DFT results

Q: What does r2SCAN+U give for CrMgCaNaSi₄O₁₂ (space group C2, monoclinic)?
A: The Cr 3d electron count per atom (filled states) is 4.0, the band center ε_3d − E_VBM of occupied Cr states is -1.96 eV, the Si 3p electron count per atom (filled states) is 0.9, the band center ε_3p − E_VBM of occupied Si states is -5.17 eV, the O 2p electron count per atom (filled states) is 5.2 and the band center ε_2p − E_VBM of occupied O states is -3.37 eV.

Task: estimate the r2SCAN+rVV10 shifted to the HSE06 gap result for C₁₄H₁₈N₄O₃ (space group P1̄, triclinic).
Answer: principal refractive index at 589 nm (22° from a) 1.61, refractive index at 6° from [001] at a wavelength of 589 nm 1.74 and refractive index for 589 nm light polarised at an angle of 24° to the b-axis 1.91

Task: estimate the r2SCAN+rVV10 result for C₈H₅NO₂ (space group P1̄, triclinic).
Answer: electric field gradient V_zz at N -7.89 ×10²¹ V/m², N-site field-gradient asymmetry parameter 0.13, N quadrupolar coupling constant C_Q (absolute value) 3.90 MHz and highest pure quadrupole resonance frequency of nitrogen 3.05 MHz

Task: estimate the r2SCAN+rVV10 result for Tl5Te3 (space group I4/mcm).
Answer: L* 77, colour parameter a* -2, CIELAB b* -3 and CIELAB chroma 4

Task: estimate the r2SCAN shifted to the HSE06 gap result for Al₂Bi₂SrO₇ (space group R32, rhombohedral).
Answer: n(E ⊥ c) at 589 nm 1.95 and n (E ∥ c, λ = 589 nm) 1.85

Q: What does r²SCAN give for Y₅GeAs₄ (space group I4/m, tetragonal)?
A: The unscreened Drude plasma frequency ħω_p is 2.85 eV, the smallest eigenvalue of the unscreened plasma frequency tensor is 2.62 eV, the position of the lowest plasmon resonance is 16.09 eV, the α_s (opaque sample) is 61 %, the T_vis of a 10 nm film is 48 % and the width of the photon-energy range with hyperbolic dispersion is 0.00 eV.

Task: estimate the r2SCAN+U result for NpCoCd₂O₆ (space group P2₁/c, monoclinic).
Answer: Co spin moment magnitude (with SOC) 2.57 Bohr magnetons, Np spin moment magnitude (with SOC) 1.05 Bohr magnetons and total spin magnetic moment with spin-orbit coupling 3.94 μB per formula unit

Task: estimate the r²SCAN result for Chevrel-phase Mo₆BaS₈.
Answer: local magnetic moment on Mo 0.17 Bohr magnetons

Task: estimate the r2SCAN+rVV10 result for Gd2H2I3Br (space group P3m1).
Answer: average Bader charge of Gd 1.84 e, average Bader charge of H -0.62 e, average Bader charge of I -0.59 e and average Bader charge of Br -0.67 e

Q: What does r²SCAN give for Zn₆Sr₂Ba (space group P6/mmm, hexagonal)?
A: The average Bader volume of Ba is 28.6 Å^3, the average Bader volume of Sr is 21.4 Å^3 and the average Bader volume of Zn is 27.4 Å^3.

Task: estimate the r²SCAN result for Ga₂AgY₅ (space group I4/mcm, tetragonal).
Answer: average Bader volume of Y 20.4 Å^3, average Bader volume of Ag 43.3 Å^3 and average Bader volume of Ga 32.5 Å^3

Q: What does r2SCAN+rVV10 give for HfCsPS₅ (space group P1̄, triclinic)?
A: The Cs 5p electron count per atom (filled states) is 6.0, the band center ε_5p − E_VBM of occupied Cs states is -7.24 eV, the Hf 5d electron count per atom (filled states) is 2.6, the P 3p electron count per atom (filled states) is 2.8, the S 3p electron count per atom (filled states) is 4.6 and the band center ε_3p − E_VBM of occupied S states is -2.04 eV.

Q: What does r2SCAN+U give for Hg2Co3O8 (space group P-1)?
A: The electron effective mass m_n* (density of states) is 3.5 m_0, the effective density of states in the conduction band at 300 K is 1.7e+20 cm^-3, the separation between the lowest conduction band and the next one of the same spin is 0.29 eV, the spin splitting between the conduction band edges is 0.03 eV, the hole effective mass m_p* is 2.9 m_0 and the density of states effective mass of holes is 3.2 m_0.

Q: What does r2SCAN+rVV10 shifted to the HSE06 gap give for MnZn₂K₂Te₄ (space group C2/m, monoclinic)?
A: The refractive index at 589 nm normal to the ab plane is 2.63, the n (E ∥ b, λ = 589 nm) is 2.77 and the n_a(589 nm) is 2.83.

Task: estimate the r²SCAN result for W2Al5 (space group P4/mbm).
Answer: ω_p 2.97 eV, Fermi velocity v_F (rms) 3.67 ×10⁵ m/s, product of electrical resistivity ρ and carrier mean free path λ 22.2 ×10⁻¹⁶ Ω m², ω_p,min 2.90 eV, maximum plasma frequency 3.11 eV and resistivity scaling figure of merit ρλ for the best axis 21.2 ×10⁻¹⁶ Ω m²

Task: estimate the r²SCAN result for SnAg₄Mg₂ (space group Immm, orthorhombic).
Answer: L* 86, colour parameter a* 0.00, CIELAB b* 0.00 and CIELAB chroma 0.00

Task: estimate the r²SCAN result for KMgCl3 (space group P4/mbm).
Answer: hole eff. mass (ab plane) 2.8 m_0 and m_h* (∥ c) 1.0 m_0

Task: estimate the r²SCAN result for Ti2Ga (space group Cmcm).
Answer: bulk elastic modulus 114 GPa

Q: What does r2SCAN+rVV10 give for SnNi₂Se₃ (space group R3̄m, rhombohedral)?
A: The nearest-neighbour bond length d(Ni–Se) is 2.36 Å and the nearest-neighbour bond length d(Ni–Sn) is 2.70 Å.

Task: estimate the r2SCAN shifted to the HSE06 gap result for Np₃TlCs₄O₁₂ (space group Im3̄m, cubic).
Answer: n(0) 2.11, high-frequency relative permittivity 4.45, refractive index at a wavelength of 589 nm 2.20, direct absorption edge (α = 1 μm⁻¹) 3.48 eV, theoretical E_onset − E_g 0.89 eV and direct absorption edge (α = 10 μm⁻¹) 3.69 eV

Q: What does r2SCAN+rVV10 give for Ba2Ga2As2P (space group C2/m)?
A: The ω_p is 3.03 eV, the Fermi velocity v_F (rms) is 7.98 ×10⁵ m/s, the product of electrical resistivity ρ and carrier mean free path λ is 46.5 ×10⁻¹⁶ Ω m², the ω_p,min is 0.80 eV, the maximum plasma frequency is 5.02 eV and the resistivity scaling figure of merit ρλ for the best axis is 17.9 ×10⁻¹⁶ Ω m².

Q: What does r2SCAN+U give for NiZnAg₂F₆ (space group P1̄, triclinic)?
A: The bulk elastic modulus is 100 GPa.

Task: estimate the r2SCAN+rVV10 result for PuH2Cl6 (space group C2/c).
Answer: m_h* at 4° from [101̄] 6.4 m_0, hole effective mass along the b axis 32 m_0 and m_h at 30° to the (001) plane normal 33 m_0

Q: What does r2SCAN+rVV10 give for TlSi₃As₃ (space group Pbam, orthorhombic)?
A: The first-neighbor distance r(Si–Si) is 2.32 Å, the nearest-neighbour bond length d(Si–As) is 2.34 Å and the nearest-neighbour bond length d(Tl–As) is 3.35 Å.